Simulation summary

According to WC, LaW2SiGeC (P4mm, no. 99) (remark: doubtful: it includes the strain energy of another functional's geometry) has a ΔEf of -0.4 eV per atom.

At the r²SCAN level, YMn2Co2 (I4/mmm) (-0.5% biaxial strain in the (110) plane) (remark: doubtful) shows an atomic volume of 15 Å³/atom.

According to PET-OMat-S (machine-learned potential), Y2RuCo3 (R-3m) has a bulk modulus of 108 GPa.

At the GAM level, TiSiP (P4/nmm, no. 129) shows a wavenumber of the lowest-lying optical phonon at the Brillouin zone centre (negative if imaginary) of 81.33 1/cm.